Q: What does r2SCAN meta-GGA give for H at the Σ3 (112)[1-10] symmetric tilt grain boundary in fcc Cu (one solute atom per 0.63 nm²) (remark: not checked against measurements)?
A: The surface segregation energy from an interstitial site in bulk Cu, solute at its most stable site on either fracture surface (negative if bound) is -0.81 eV.